First-principles data

| Crystal | Space group | Method | Index of refraction at 589 nm for light polarized perpendicular to the c-axis | c-axis refractive index at 589 nm |
|---|---|---|---|---|
| Ba₄OF₆ | P4₂/nmc | r²SCAN shifted to the HSE06 gap | 1.58 | 1.57 |